DFT results

We ran vdW-DF on ordered ScTe$_{0.5}$S$_{0.5}$ [R3m] (-1% (11$\bar{2}$0) biaxial strain) and found that its volume is 22.1 Å³/atom. When B$_2$AsSb [R3m] is calculated with DFT-r2SCAN, the volume is 16.0 Å³/atom.